La3AlVS7 (P63) was studied in r2SCAN, where its percent change in lattice parameter a per 1% change in volume equals 0.22 and its percentage lattice strain Δc/c at 1% volume dilatation equals 0.56. Within r2SCAN, Cd2OS (Cm) (at 300 K) is found to have an intragranular κ_lat along the a axis (grain size 100 nm) of 2.4 W m-1 K-1, a grain-interior phonon thermal conductivity parallel to b at 100 nm grain size of 3.8 W m-1 K-1 and a κ_L along c in a single 100 nm grain of 2.6 W m-1 K-1. Within r2SCAN and HSE06, Gd2Te4O11 (C2/c) is found to have a static dielectric constant ε_0 of 21.7. Within r2SCAN + spin-orbit coupling, Zr3AlC2 MAX phase (P63/mmc, #194) (remark: The undoped crystal's own electrons and holes change the coefficient by 10 μV/K or more up to 10²¹ per cm³ at 300 K, up to 10²¹ at 600 K and up to 10²¹ at 900 K, and the second set's often at heavier doping and lower temperature too. Those values hang on the overlap, and on giving electrons and holes the same relaxation time. r2SCAN can close a real gap. HSE06 gives these bands no gap) is found to have a S_undoped(300 K) with DOS scattering of 9 μV/K, a S_undoped(600 K) with DOS scattering of 8 μV/K and a S_undoped(900 K) with DOS scattering of 5 μV/K. Within r2SCAN+U, FePdPt2O6 (Cmmm) is found to have an average vibrational frequency of the iron atoms of 170 cm-1, an average vibrational frequency of the palladium atoms of 219 cm-1, an average vibrational frequency of the platinum atoms of 204 cm-1 and an average vibrational frequency of the oxygen atoms of 522 cm-1. Na4NiTeO6 (P-1, #2) (at 300 K) was studied in r2SCAN+U, where its intragranular κ_lat along the a axis (grain size 100 nm) equals 2.8 W m-1 K-1, its grain-interior phonon thermal conductivity parallel to b at 100 nm grain size equals 1.9 W m-1 K-1 and its κ_L along c in a single 100 nm grain equals 1.9 W m-1 K-1. Holes in pyrite-type MgTe2 was studied in r2SCAN + spin-orbit coupling, where its S (900 K, doping 1e+18 cm⁻³) equals 712 μV/K, its S (900 K, doping 1e+19 cm⁻³) equals 518 μV/K, its S (900 K, doping 1e+20 cm⁻³) equals 320 μV/K and its S (900 K, doping 1e+21 cm⁻³) equals 127 μV/K. Ir2HfAl (I4/mmm, #139) was studied in PBEsol + spin-orbit coupling, where its ω_p (E ∥ a) equals 1.4 eV and its Drude plasma energy ħω_p in the c direction equals 8.6 eV.